| formula | symmetry | system | method | calculated VBM–CBM gap [eV] | expt. |
|---|---|---|---|---|---|
| Cs2SrSnCl6 | Fm-3m | - | DFT-PBEsol | 3.37 | - |
| CsICl2 | No. 194 | - | DFT (LDA) | 2.26 | - |
| Ta4NiCo | I422 | +1% uniaxial strain along [001] | DFT-r2SCAN | 0.00 | - |
| CuCoP (copper cobalt phosphide) | No. 216 | - | DFT-HSE06 | 0.00 | - |
| HfTiMoPt intermetallic | No. 99 | - | DFT (LDA) | 0.00 | - |
| Cd2Zr3O8 (cadmium zirconium oxide) | No. 12 | - | DFT (LDA) | 3.08 | - |
| Al2BP3 | No. 119 | - | DFT-HSE06 | 1.67 | - |
| LaPd2Ga intermetallic | No. 166 | - | TM | 0.00 | - |
| Re4S3Se5 | No. 156 | - | HSE06+D3(BJ) | 0.00 | - |
| Ca4Au4AsP3 | Imm2 | - | DFT-HSE06 | 0.00 | - |
| NbGaF6 (niobium gallium fluoride) | No. 148 | - | DFT-r2SCAN | 3.58 | - |
| HfTaNbAu | I4/mmm | - | LDA (VWN) | 0.00 | - |
| Zn2Si (zinc silicide) | No. 71 | - | DFT-HSE06 | 0.00 | - |
| Ba2Au2Sn intermetallic | No. 71 | -3% biaxial strain in the (100) plane | DFT-HSE06 | 0.00 | - |
| SrNiAuZn2 intermetallic | No. 63 | - | DFT (LDA) | 0.00 | - |
| rock-salt VC | No. 225 | +1.12% shear strain between [110] and [001] | DFT-HSE06 | 0.00 | unstrained VC (NaCl type, Fm-3m): band gap 0 eV (a metal, no gap) |